DFT results

Task: estimate the r2SCAN ΔSCF on r2SCAN+rVV10 geometries result for a surface Hf atom (bonded to 4 O and 3 Cl, and to O of the adsorbate; 1.9 Å below the adsorbate-free surface's top heavy atom) beside intact adsorbed MeOH on chlorinated m-HfO₂(1̄11) slab with Cl densities of 2.3 nm⁻² (terminal) and 6.9 nm⁻² (bridging) (coverage 0.76 per nm²) (remark: its lab check passed, but had no case like this; less sure for a transition metal in a compound).
Answer: core-level Hf 4f7/2 binding-energy shift (relative to the substrate's own line) 0.35 eV, initial-state part of the Hf 4f7/2 shift (relative to the substrate's own line) 0.38 eV and final-state (screening) part of the Hf 4f7/2 shift (relative to the substrate's own line) -0.03 eV

Task: estimate the DD-r2SCAN result for the In vacancy next to In-site Sn in CuAu-type In₀.₅Ga₀.₅As (an ordered alloy, in its lowest form at each charge) (remark: the spin is unsure; not checked against measurements).
Answer: lowest principal value of the elastic dipole (positive if it expands the crystal) (charge 0) -12.7 eV, middle principal value of the elastic dipole (positive if it expands the crystal) (charge 0) -8.9 eV and highest principal value of the elastic dipole (positive if it expands the crystal) (charge 0) -4.8 eV

Q: What does PBEsol give for Ag/ML-WSe₂ (single adatom) at 3% biaxial tension (remark: the same calculation in r2SCAN+rVV10 missed its lab check on metal adatoms)?
A: The adsorption energy from the free atom (negative if bound) is -0.721 eV.

Q: What does ωB97M-V//r2SCAN+rVV10 give for the ligand transfer F* + SiHCl(CH3)2 → Cl* + SiHF(CH3)2, which hands Cl to a top Al atom (originally bonded to 6 F) on α-AlF₃(011̄2) at its sixfold-coordinated site (1.92 nm² cell) (remark: r2SCAN+rVV10 missed its lab check on barriers; a lower path may exist; a more strongly bound state lies off this path; the barrier may be largely the molecule's release from another site; the saddle may be that of another motion)?
A: The overall barrier (largest rise from any state to a later one, desorption included) is 1.55 eV.

Q: What does ωB97M-V/SMD//B3LYP-D4 with 12 explicit outer waters give for aqueous [ScF3(OH)(H2O)2]⁻ (octahedral, singlet)?
A: The total intrinsic atomic orbital charge on the outer waters is -0.12 e.

Task: estimate the LAK on r2SCAN geometries result for an O atom (bonded to 1 In and 2 Ga; 3.82 Å from the defect) at an O vacancy holding one H (charge +1; as H on metal; the missing O was bonded to 1 In and 2 Ga; nearest metals Ga at 1.8 Å, Ga at 1.9 Å, In at 2.4 Å, Ga at 3.2 Å and Ga at 3.5 Å) in amorphous In-Ga-Zn oxide (In:Ga:Zn = 1:4:1) (remark: such values missed their lab check; a learned potential made the glass).
Answer: quadrupole coupling C_Q of ¹⁷O 5.15 MHz

Q: What does r2SCAN give for a V_O–H pair near the amorphous Al₂O₃/β-Ga₂O₃(2̄01) heterointerface (0.7 Å into the amorphous Al2O3 from interface 2) (remark: one site in one model; a lower structure may be missing; the passivant doesn't stay bonded at the defect; its depth differs with its charge; not checked against measurements)?
A: The binding energy (positive if bound) relative to a free H atom (Fermi level at the VBM of β-Ga2O3) is 5.55 eV and the binding energy (positive if bound) relative to a free H atom (Fermi level at mid-gap of β-Ga2O3) is 4.04 eV.

Q: What does r2SCAN molecular dynamics give for the recoil ejection of Mg from the surface of MgO(100) surface without adsorbates (kick 25° from the outward normal at a random open azimuth to the Mg atom, which has 5 Mg-O bonds to the surface and lies 0.04 Å below the highest atom, 1.41 nm² cell at 0 K, one trajectory after a recoil of 16.2 eV)?
A: The gain in potential energy (at 49.93 fs) is 11.08 eV, the gain in potential energy (at 64.07 fs) is 12.01 eV, the gain in potential energy (at 80.22 fs) is 12.92 eV and the gain in potential energy (at 102.54 fs) is 12.93 eV.

Q: What does HSE06 on r2SCAN geometries give for α-Ga₂O₃ (R-3c) with Si at 6.25% of the Ga positions and a dopant density of 2.6 × 10²¹ /cm³ (periodic array of neutral dopants, at the undoped r2SCAN lattice, no spin-orbit coupling) (remark: this method missed its lab check)?
A: The calculated change in the band gap on doping (between the host-like band edges) is -0.340 eV.

Task: estimate the ωB97X-D3(BJ) result for the prereaction complex for gas-phase formation of BBr₂OC(CH₃)(O) and HBr from BBr₃ and CH₃C(O)OH by protonolysis (singlet).
Answer: B-Br distance (bond that the reaction breaks) 2.03 Å, B-Br Mayer bond order (bond that the reaction breaks) 1.05, H-O distance (bond that the reaction breaks) 1.00 Å, H-O Mayer bond order (bond that the reaction breaks) 0.84, B-O distance (bond that the reaction forms) 1.54 Å and B-O Mayer bond order (bond that the reaction forms) 0.82

Task: estimate the HISS result for the divacancy in Ge-I (net spin 1 μB at charge -1 and 2 μB at charge -2) (remark: the spin is unsure; such values missed their lab check).
Answer: emission width at 0 K (hole capture at charge -2) 0.06 eV

Task: estimate the r2SCAN+rVV10 result for a gain peak (mostly the C-C stretch of CH bonded to two C) in the infrared difference spectrum (after less before, reacting groups only, field normal to the surface, 20 cm-1 line width) of the step O-H* + SiPh(OMe)3 → O-SiPh(OMe)2* + MeOH on hydroxylated alpha-Al₂O₃ (0001) carrying 15.3 × 10¹⁴ bridging OH/cm² (1.4 nm² cell) (remark: not checked against measurements; the product may have lower forms).
Answer: infrared intensity gained (per cell, as that of one line of the same height) 7.2 km/mol